{"compound": "KNa₂Au₃BiSb", "space_group": "#160", "method": "r2SCAN", "remark": "doubtful: the gap is so narrow that the bands may be inverted", "electron effective mass [mₑ]": 0.17}
{"compound": "TaNbAs₂ (tantalum niobium arsenide)", "space_group": "#44", "method": "PBEsol", "calculated E_gap [eV]": 0.00}
{"compound": "YScCu₂Te₄ (yttrium scandium copper telluride)", "space_group": "#10", "method": "optB88-vdW", "remark": "without LO-TO splitting", "highest Γ-point phonon frequency [cm^-1]": 209}
{"compound": "LuSi₂NbO₈", "space_group": "#119", "method": "LDA", "enthalpy of formation [eV/atom]": -3.29}